Calculated properties

optB88-vdW//rev-vdW-DF2 predicts that layer of N adatoms on the Al-terminated (110) surface of Al$_3$Ta (simulation cell of 1.4 nm² in the surface plane) (remark: not checked against measurements; the surface itself rearranges; lies above a mixture of thinner and denser layers in rev-vdW-DF2) has an adsorbate formation energy averaged over the layer, 4.3 nm⁻², with the chemical potential set by N$_2$(g) of -1.04 eV and an adsorbate formation energy averaged over the layer, 6.5 nm⁻², with the chemical potential set by N$_2$(g) of -1.01 eV. optB88-vdW//rev-vdW-DF2 gives a layer of C* adatoms on Si-terminated HfSi(210) (axis convention b < c < a) (simulation cell of 1.07 nm² in the surface plane) (remark: not checked against measurements; the surface itself rearranges; lies above a mixture of thinner and denser layers in rev-vdW-DF2) an E$_{form}$ per adsorbate (mean, 9.4 nm⁻², reference states CH$_4$(g), H$_2$(g)) of 2.12 eV. r2SCAN+rVV10//rev-vdW-DF2 predicts that O adatom overlayer on Hf/N-terminated HfN(100) (simulation cell of 1.03 nm² in the surface plane) (remark: not checked against measurements; the surface itself rearranges; at best metastable in rev-vdW-DF2; the program warned about an electronic state; may be far too high, as forms that rebuild the surface were set aside) has an adsorbate formation energy averaged over the layer, 5.8 nm⁻², with the chemical potential set by O$_2$(g) of -4.10 eV and an adsorbate formation energy averaged over the layer, 6.8 nm⁻², with the chemical potential set by O$_2$(g) of -3.90 eV. rev-vdW-DF2 predicts that SiH$_3$-covered Si-terminated TaSi$_2$(10$\bar{1}$2) (simulation cell of 1.53 nm² in the surface plane) (remark: not checked against measurements) has an E$_{form}$ per adsorbate (mean, 0.7 nm⁻², reference states SiH$_4$(g), H$_2$(g)) of -0.96 eV, an E$_{form}$ per adsorbate (mean, 2.6 nm⁻², reference states SiH$_4$(g), H$_2$(g)) of -0.92 eV, an E$_{form}$ per adsorbate (mean, 3.9 nm⁻², reference states SiH$_4$(g), H$_2$(g)) of -0.88 eV and an E$_{form}$ per adsorbate (mean, 5.2 nm⁻², reference states SiH$_4$(g), H$_2$(g)) of -0.81 eV. optB88-vdW//rev-vdW-DF2 predicts that MnP-type RhSi(011) (axes b < a < c), Si-terminated, with an atomic O adlayer (simulation cell of 1.58 nm² in the surface plane) (remark: not checked against measurements; the surface itself rearranges; may be far too high, as forms that rebuild the surface were set aside) has an adsorbate formation energy averaged over the layer, 8.8 nm⁻², with the chemical potential set by O$_2$(g) of -2.74 eV, an adsorbate formation energy averaged over the layer, 10.1 nm⁻², with the chemical potential set by O$_2$(g) of -2.69 eV and an adsorbate formation energy averaged over the layer, 13.9 nm⁻², with the chemical potential set by O$_2$(g) of -2.63 eV. RPBE//rev-vdW-DF2 gives atomic bromine on Al-terminated gamma-TiAl(110) (simulation cell of 1.37 nm² in the surface plane) (remark: not checked against measurements; the surface itself rearranges) an adsorbate formation energy averaged over the layer, 4.4 nm⁻², with the chemical potential set by Br$_2$(g) of -1.57 eV, an adsorbate formation energy averaged over the layer, 5.8 nm⁻², with the chemical potential set by Br$_2$(g) of -1.55 eV and an adsorbate formation energy averaged over the layer, 7.3 nm⁻², with the chemical potential set by Br$_2$(g) of -1.50 eV. RPBE//rev-vdW-DF2 predicts that Ni(111) slab with a SiH adsorbate layer (simulation cell of 0.85 nm² in the surface plane) (remark: not checked against measurements; lies above a mixture of thinner and denser layers in rev-vdW-DF2) has an E$_{form}$ per adsorbate (mean, 10.6 nm⁻², reference states SiH$_4$(g), H$_2$(g)) of -0.67 eV. RPBE//rev-vdW-DF2 predicts that an adlayer of CHC on Ni-terminated δ-Ni2Si(100) (axes b < a < c) (1.05 nm² cell) (remark: not checked against measurements; the surface itself rearranges) has an E$_{form}$ per adsorbate (mean, 8.6 nm⁻², reference states CH$_4$(g), H$_2$(g)) of 4.33 eV. rev-vdW-DF2 predicts that an adlayer of Me-amd on Ru(0001) (1.02 nm² cell, Me-amd: N,N'-dimethylacetamidinate) (remark: not checked against measurements; a forced packing, past saturation) has an average formation energy ΔE$_{form}$ per adsorbed species at 4.9 adsorbates/nm², with gaseous CH$_4$, NH$_3$ and H$_2$ as references of 4.25 eV and an average formation energy ΔE$_{form}$ per adsorbed species at 5.9 adsorbates/nm², with gaseous CH$_4$, NH$_3$ and H$_2$ as references of 5.24 eV. rev-vdW-DF2 predicts that an adlayer of atomic C on Si-terminated tetragonal WSi2(112) (1.24 nm² cell) (remark: not checked against measurements; the surface itself rearranges; lies above a mixture of thinner and denser layers in rev-vdW-DF2) has an E$_{form}$ per adsorbate (mean, 4.8 nm⁻², reference states CH$_4$(g), H$_2$(g)) of 2.21 eV and an E$_{form}$ per adsorbate (mean, 7.2 nm⁻², reference states CH$_4$(g), H$_2$(g)) of 2.24 eV. r2SCAN+rVV10//rev-vdW-DF2 predicts that CH$_3$C-covered Al-terminated RuAl(100) (simulation cell of 1.07 nm² in the surface plane) (remark: not checked against measurements) has an E$_{form}$ per adsorbate (mean, 0.9 nm⁻², reference states CH$_4$(g), H$_2$(g)) of 3.10 eV, an E$_{form}$ per adsorbate (mean, 2.8 nm⁻², reference states CH$_4$(g), H$_2$(g)) of 2.97 eV, an E$_{form}$ per adsorbate (mean, 3.7 nm⁻², reference states CH$_4$(g), H$_2$(g)) of 2.94 eV, an E$_{form}$ per adsorbate (mean, 4.7 nm⁻², reference states CH$_4$(g), H$_2$(g)) of 2.95 eV, an E$_{form}$ per adsorbate (mean, 5.6 nm⁻², reference states CH$_4$(g), H$_2$(g)) of 2.95 eV and an E$_{form}$ per adsorbate (mean, 6.5 nm⁻², reference states CH$_4$(g), H$_2$(g)) of 2.99 eV. r2SCAN+rVV10//rev-vdW-DF2 predicts that an adlayer of atomic Si on Si-terminated PtSi(011) (axes b < a < c) (simulation cell of 1.58 nm² in the surface plane) (remark: not checked against measurements; lies above a mixture of thinner and denser layers in rev-vdW-DF2) has an E$_{form}$ per adsorbate (mean, 2.5 nm⁻², reference states SiH$_4$(g), H$_2$(g)) of -0.05 eV and an E$_{form}$ per adsorbate (mean, 5.1 nm⁻², reference states SiH$_4$(g), H$_2$(g)) of -0.04 eV. rev-vdW-DF2 predicts that H adatom overlayer on Al/Ir-terminated IrAl(110) (simulation cell of 1.02 nm² in the surface plane) (remark: not checked against measurements) has an adsorbate formation energy averaged over the layer, 1.0 nm⁻², with the chemical potential set by H$_2$(g) of -0.62 eV, an adsorbate formation energy averaged over the layer, 3.9 nm⁻², with the chemical potential set by H$_2$(g) of -0.68 eV, an adsorbate formation energy averaged over the layer, 5.9 nm⁻², with the chemical potential set by H$_2$(g) of -0.66 eV, an adsorbate formation energy averaged over the layer, 7.8 nm⁻², with the chemical potential set by H$_2$(g) of -0.64 eV, an adsorbate formation energy averaged over the layer, 11.7 nm⁻², with the chemical potential set by H$_2$(g) of -0.60 eV and an adsorbate formation energy averaged over the layer, 13.7 nm⁻², with the chemical potential set by H$_2$(g) of -0.58 eV. r2SCAN+rVV10//rev-vdW-DF2 gives a C5H5 adsorbate layer on TiN(100) terminated by both N and Ti (simulation cell of 1.34 nm² in the surface plane) (remark: not checked against measurements) an E$_{form}$ per adsorbate (mean, 0.7 nm⁻², reference states CH$_4$(g), H$_2$(g)) of 5.29 eV, an E$_{form}$ per adsorbate (mean, 1.5 nm⁻², reference states CH$_4$(g), H$_2$(g)) of 5.28 eV, an E$_{form}$ per adsorbate (mean, 2.2 nm⁻², reference states CH$_4$(g), H$_2$(g)) of 5.27 eV, an E$_{form}$ per adsorbate (mean, 3.0 nm⁻², reference states CH$_4$(g), H$_2$(g)) of 5.37 eV, an E$_{form}$ per adsorbate (mean, 3.7 nm⁻², reference states CH$_4$(g), H$_2$(g)) of 5.85 eV and an E$_{form}$ per adsorbate (mean, 4.5 nm⁻², reference states CH$_4$(g), H$_2$(g)) of 6.27 eV. RPBE//rev-vdW-DF2 predicts that an adsorbed NH layer on N-terminated ε-phase TaN(10$\bar{1}$1) (simulation cell of 1.12 nm² in the surface plane) (remark: not checked against measurements) has an E$_{form}$ per adsorbate (mean, 0.9 nm⁻², reference states NH$_3$(g), H$_2$(g)) of -1.20 eV, an E$_{form}$ per adsorbate (mean, 3.6 nm⁻², reference states NH$_3$(g), H$_2$(g)) of -1.14 eV, an E$_{form}$ per adsorbate (mean, 4.5 nm⁻², reference states NH$_3$(g), H$_2$(g)) of -0.85 eV, an E$_{form}$ per adsorbate (mean, 7.1 nm⁻², reference states NH$_3$(g), H$_2$(g)) of -0.30 eV and an E$_{form}$ per adsorbate (mean, 8.0 nm⁻², reference states NH$_3$(g), H$_2$(g)) of -0.05 eV. RPBE//rev-vdW-DF2 gives a N(CH$_3$)$_2$ overlayer on the Si-terminated (011) face of IrSi (b < a < c axis setting) (simulation cell of 1.57 nm² in the surface plane) (remark: not checked against measurements) an average formation energy ΔE$_{form}$ per adsorbed species at 0.6 adsorbates/nm², with gaseous CH$_4$, NH$_3$ and H$_2$ as references of 1.71 eV, an average formation energy ΔE$_{form}$ per adsorbed species at 1.3 adsorbates/nm², with gaseous CH$_4$, NH$_3$ and H$_2$ as references of 1.77 eV, an average formation energy ΔE$_{form}$ per adsorbed species at 1.9 adsorbates/nm², with gaseous CH$_4$, NH$_3$ and H$_2$ as references of 1.76 eV, an average formation energy ΔE$_{form}$ per adsorbed species at 2.5 adsorbates/nm², with gaseous CH$_4$, NH$_3$ and H$_2$ as references of 1.79 eV, an average formation energy ΔE$_{form}$ per adsorbed species at 3.2 adsorbates/nm², with gaseous CH$_4$, NH$_3$ and H$_2$ as references of 1.81 eV and an average formation energy ΔE$_{form}$ per adsorbed species at 3.8 adsorbates/nm², with gaseous CH$_4$, NH$_3$ and H$_2$ as references of 1.90 eV. optB88-vdW//rev-vdW-DF2 gives an adlayer of CH on Sc/Si-terminated ScSi(010) (axes c < a < b) (1.16 nm² cell) (remark: not checked against measurements; the program warned about an electronic state) an E$_{form}$ per adsorbate (mean, 0.9 nm⁻², reference states CH$_4$(g), H$_2$(g)) of 1.29 eV, an E$_{form}$ per adsorbate (mean, 3.4 nm⁻², reference states CH$_4$(g), H$_2$(g)) of 1.33 eV, an E$_{form}$ per adsorbate (mean, 5.2 nm⁻², reference states CH$_4$(g), H$_2$(g)) of 1.30 eV, an E$_{form}$ per adsorbate (mean, 6.9 nm⁻², reference states CH$_4$(g), H$_2$(g)) of 1.32 eV, an E$_{form}$ per adsorbate (mean, 7.7 nm⁻², reference states CH$_4$(g), H$_2$(g)) of 1.31 eV and an E$_{form}$ per adsorbate (mean, 8.6 nm⁻², reference states CH$_4$(g), H$_2$(g)) of 1.36 eV. optB88-vdW//rev-vdW-DF2 gives layer of C adatoms on the Si-terminated (10$\bar{1}$2) surface of NbSi$_2$ (simulation cell of 1.53 nm² in the surface plane) (remark: not checked against measurements; the surface itself rearranges; at best metastable in rev-vdW-DF2) an E$_{form}$ per adsorbate (mean, 5.9 nm⁻², reference states CH$_4$(g), H$_2$(g)) of 2.06 eV and an E$_{form}$ per adsorbate (mean, 8.5 nm⁻², reference states CH$_4$(g), H$_2$(g)) of 2.11 eV. rev-vdW-DF2 predicts that an adlayer of Me-amd on Ru/Si-terminated CsCl-type RuSi(110) (0.97 nm² cell, Me-amd: N,N'-dimethylacetamidinate) (remark: not checked against measurements) has an average formation energy ΔE$_{form}$ per adsorbed species at 1.0 adsorbates/nm², with gaseous CH$_4$, NH$_3$ and H$_2$ as references of 3.12 eV, an average formation energy ΔE$_{form}$ per adsorbed species at 2.1 adsorbates/nm², with gaseous CH$_4$, NH$_3$ and H$_2$ as references of 3.13 eV, an average formation energy ΔE$_{form}$ per adsorbed species at 3.1 adsorbates/nm², with gaseous CH$_4$, NH$_3$ and H$_2$ as references of 3.26 eV and an average formation energy ΔE$_{form}$ per adsorbed species at 4.1 adsorbates/nm², with gaseous CH$_4$, NH$_3$ and H$_2$ as references of 3.86 eV. RPBE//rev-vdW-DF2 gives acac/Mo(111) (1.2 nm² cell, acac: acetylacetonate) (remark: not checked against measurements; a forced packing, past saturation) an average formation energy ΔE$_{form}$ per adsorbed species at 5.0 adsorbates/nm², with gaseous CH$_4$, H$_2$O and H$_2$ as references of 6.90 eV. RPBE//rev-vdW-DF2 predicts that an adlayer of PtCp on Pt(111) (simulation cell of 1.29 nm² in the surface plane) (remark: not checked against measurements) has an E$_f$ per adsorbate at 0.8 nm⁻² (average, referenced to Pt(s), CH$_4$(g) and H$_2$(g)) of 6.15 eV, an E$_f$ per adsorbate at 3.1 nm⁻² (average, referenced to Pt(s), CH$_4$(g) and H$_2$(g)) of 6.93 eV and an E$_f$ per adsorbate at 5.4 nm⁻² (average, referenced to Pt(s), CH$_4$(g) and H$_2$(g)) of 7.88 eV. RPBE//rev-vdW-DF2 gives a layer of atomic nitrogen adsorbed on the silicon-terminated (10$\bar{1}$1) face of hexagonal MoSi$_2$ (simulation cell of 1.07 nm² in the surface plane) (remark: not checked against measurements; lies above a mixture of thinner and denser layers in rev-vdW-DF2) an adsorbate formation energy averaged over the layer, 3.7 nm⁻², with the chemical potential set by N$_2$(g) of -0.22 eV. r2SCAN+rVV10//rev-vdW-DF2 gives an adlayer of SiCl on Si-terminated C49-TiSi2(021) (axes a < c < b) (1.36 nm² cell) (remark: not checked against measurements) an average formation energy ΔE$_{form}$ per adsorbed species at 0.7 adsorbates/nm², with gaseous SiH$_4$, HCl and H$_2$ as references of -1.58 eV, an average formation energy ΔE$_{form}$ per adsorbed species at 3.7 adsorbates/nm², with gaseous SiH$_4$, HCl and H$_2$ as references of -1.38 eV, an average formation energy ΔE$_{form}$ per adsorbed species at 7.4 adsorbates/nm², with gaseous SiH$_4$, HCl and H$_2$ as references of -1.30 eV, an average formation energy ΔE$_{form}$ per adsorbed species at 8.8 adsorbates/nm², with gaseous SiH$_4$, HCl and H$_2$ as references of -1.12 eV and an average formation energy ΔE$_{form}$ per adsorbed species at 11.1 adsorbates/nm², with gaseous SiH$_4$, HCl and H$_2$ as references of -0.90 eV. r2SCAN+rVV10//rev-vdW-DF2 predicts that a layer of I* adatoms on Si-terminated TiSi(210) (axis convention b < c < a) (simulation cell of 0.97 nm² in the surface plane) (remark: not checked against measurements) has an adsorbate formation energy averaged over the layer, 1.0 nm⁻², with the chemical potential set by I2(g) of -1.65 eV, an adsorbate formation energy averaged over the layer, 3.1 nm⁻², with the chemical potential set by I2(g) of -1.70 eV, an adsorbate formation energy averaged over the layer, 4.1 nm⁻², with the chemical potential set by I2(g) of -1.72 eV, an adsorbate formation energy averaged over the layer, 5.1 nm⁻², with the chemical potential set by I2(g) of -1.63 eV, an adsorbate formation energy averaged over the layer, 6.2 nm⁻², with the chemical potential set by I2(g) of -1.57 eV and an adsorbate formation energy averaged over the layer, 7.2 nm⁻², with the chemical potential set by I2(g) of -1.52 eV.